Computed values

A neutral thallium vacancy defect in TlSnCl3 in R3c (30-atom cell) was studied in DFT (LDA) (remark: doubtful: the moment doesn't fit the electron count, so bands are partly filled on this k-mesh), where its computed width of the largest electronic gap close to EF equals 1.476 eV and its computed electronic gap between occupied and empty levels equals 0.000 eV.

Within DFT-HSE06, Pb substituting for Sn in SrSnF6 in Fm-3m (1 in 4) is found to have a computed width of the largest electronic gap close to EF of 6.338 eV and a computed electronic gap between occupied and empty levels of 6.338 eV.

BeCdSe2 in P-4m2 was studied in rev-vdW-DF2, where its computed width of the largest electronic gap close to EF equals 1.428 eV and its computed electronic gap between occupied and empty levels equals 1.428 eV.

Within HISS, a sheet of ZrSnSe4 is found to have a computed width of the largest electronic gap close to EF of 1.873 eV and a computed electronic gap between occupied and empty levels of 1.873 eV.

A neutral Cd vacancy (site 1 of 3) in Mg2Cd3Se2Te3 in Imm2 (30-atom cell) was studied in r²SCAN+D3(BJ) (remark: doubtful: the moment doesn't fit the electron count, so bands are partly filled on this k-mesh), where its computed width of the largest electronic gap close to EF equals 1.303 eV and its computed electronic gap between occupied and empty levels equals 0.000 eV.

Ag substituting for Cu in Cu2InGaS4 in I-42m (25% Ag) was studied in GW (G0W0 from r²SCAN), where its computed width of the largest electronic gap close to EF equals 0.885 eV and its computed electronic gap between occupied and empty levels equals 0.885 eV.

Experiment gives undoped C (diamond, Fd-3m) a band gap of 5.48 eV (0 K). Within PBEsol+SOC, a substitutional nickel atom in C in Fd-3m (1 in 54) (remark: doubtful: the moment doesn't fit the electron count, so bands are partly filled on this k-mesh) is found to have a computed width of the largest electronic gap close to EF of 1.437 eV and a computed electronic gap between occupied and empty levels of 0.000 eV.

In experiments on Al2O3 (C2/m), the band gap is 7.4 eV (θ). θ-Al2O3 in C2/m was studied in HSE06@PBE, where its computed width of the largest electronic gap close to EF equals 6.601 eV and its computed electronic gap between occupied and empty levels equals 6.601 eV.

Ni substituting for V in Ta2VO6 in P42/mnm (1 in 4) was studied in HSE12 (remark: not the ground state), where its computed width of the largest electronic gap close to EF equals 2.082 eV, its computed electronic gap between occupied and empty levels equals 2.082 eV, its net spin magnetization integrated over the cell equals 11 Bohr magnetons and its maximum local spin moment equals 2.369 Bohr magnetons.

Within HISS, tellurium at the selenium position (site 4 of 4) in MgCd2SSe2 in Cm (1 in 12) is found to have a computed width of the largest electronic gap close to EF of 2.526 eV and a computed electronic gap between occupied and empty levels of 2.526 eV.

Cl substituting for S in Lu2S2Te in Immm (1 in 10) was studied in MGGAC, where its computed width of the largest electronic gap close to EF equals 2.310 eV and its computed electronic gap between occupied and empty levels equals 0.000 eV.

Within DFT-HSE06, indium at the zinc position (next to 4 S) in Mg2Zn2S3Se in R3m (1 in 8) (remark: doubtful) is found to have a computed width of the largest electronic gap close to EF of 2.005 eV, a net spin magnetization integrated over the cell of 0.500 Bohr magnetons and a maximum local spin moment of 0.147 Bohr magnetons.